[HSE06 hybrid DFT] As on the shared Ge/Si sublattice at the interface of C49-TiSi2(010) with Si0.5Ge0.5(001), 1.62×10¹⁴ cm⁻² (remark: an idealized interface; the same calculation in r2SCAN failed its lab check): electron Schottky barrier height = 0.65 eV, p-type SBH = 0.28 eV
[r²SCAN with hybrid band edges] amorphous P0.7Hf0.3O2.35 on 4H-SiC (remark: a learned potential made the glass; this method failed a lab check: barrier for electrons): CBO (P0.7Hf0.3O2.35 − 4H-SiC) = 3.661 eV